Calculated properties

1. 211 MAX phase AlZr2C, Al interstitial: r2SCAN binding energy of one added Al atom 1.11 eV, voltage for one added Al atom 0.37 V, volume that one added Al atom takes up 6.3 Å³, change of the cell's net moment with one Al atom added 0.00 μB
2. tetragonal cobalt nickel silicide CoNiSi4 (space group No. 123), N interstitial defect: r2SCAN binding energy of one added N atom -1.67 eV, volume that one added N atom takes up 10.7 Å³, change of the cell's net moment with one N atom added 0.00 μB
3. monoclinic Be2Ge2AsP3 (space group No. 5): r2SCANh theoretical least direct gap 1.90 eV, theoretical band gap with spin-orbit coupling 1.48 eV, density 3.83 g/cm³, energy above competing phases 4 meV/atom
4. monoclinic titanium oxide Ti8O9(10-1) surface (space group No. 12): r2SCAN surface energy 1.01 J/m2
5. triclinic LiNi4Cu7 intermetallic (space group No. 2): r2SCAN adsorption energy of O less that of OOH by r2SCAN -2.86 eV
6. Ba8V7O22 (space group C2/m): r2SCAN+U formation energy -2.96 eV/atom
7. α-praseodymium metaborate: HSE06 (remark: 4f levels left out) theoretical band gap 7.35 eV
8. orthorhombic gold aluminum titanium oxide AuAl16Ti7O40 (space group No. 42): r2SCAN (remark: the magnetic order is undecided) net magnetic moment 0.02 μB/atom